{"formula": "hydroxylated monoclinic HfO2(-111) surface (2.3 terminal OH/nm², 2.3 bridging OH/nm²)", "case": "surface Hf atom (bonded to 5 O, and to Cl of the adsorbate; 1.6 Å below the adsorbate-free surface's top heavy atom) beside intact adsorbed WCl6, coverage 0.76 per nm²", "xc": "r²SCAN ΔSCF on r²SCAN+rVV10 geometries", "remark": "its lab check passed, but had no case like this; at best metastable, as a reacted form is lower; a bond of the surface opens; less sure for a transition metal in a compound", "Hf 4f7/2 core-level shift with respect to the substrate line [eV]": 0.17, "ΔBE_initial(Hf 4f7/2) vs. substrate peak [eV]": 0.12, "core-hole screening contribution to the Hf 4f7/2 BE shift relative to the substrate signal [eV]": 0.05}